Simulation summary

1. CdI2-type SnSe2, +2.25% strain along [1-100], no Poisson relaxation: r2SCAN+D3(BJ) energy relative to the unstrained structure 4.411 meV/atom, uniaxial normal stress (compression negative) 2.333 GPa
2. gamma′-Co3Ta, (111) biaxial strain, ε = +0.8%: EAM (force field) energy relative to the unstrained structure 1.971 meV/atom, mean biaxial stress (tension positive) 3.151 GPa
3. tetragonal ThCs2Br5I (space group I4mm), under uniaxial strain of -1.6% in the [100] direction: r2SCAN energy relative to the unstrained structure 0.498 meV/atom, uniaxial normal stress (compression negative) -0.247 GPa
4. ScAgSe2 (space group R3m), -1.5% uniaxial strain along [0001]: PBEsol energy relative to the unstrained structure 1.581 meV/atom, uniaxial normal stress (compression negative) -1.467 GPa